transition-state theory on RPBE with r2SCAN+rVV10's prefactor gives a single Co adatom on Ag(111) under 3% of biaxial compression (remark: not checked against measurements; only a scale, as the barrier is under 3 kT) a Γ$_{hop}$ per path in the easiest direction at 25 °C of 5.3e+11 s⁻¹, a Γ$_{hop}$ per path in the easiest direction at 100 °C of 6.9e+11 s⁻¹, a Γ$_{hop}$ per path in the easiest direction at 250 °C of 9.3e+11 s⁻¹ and a Γ$_{hop}$ per path in the easiest direction at 400 °C of 1.1e+12 s⁻¹.